{"compound": "CH₃N₃O₂Se", "space_group": "P1̄", "system": "(010)-plane biaxial strain: +1.6%, cell clamped out of plane", "method": "r2SCAN+D3(BJ)", "remark": "doubtful", "me* [m₀]": 3.35}
{"compound": "MgZn₃S₃Te", "space_group": "P3m1", "method": "PBEsol", "me* [m₀]": 0.16}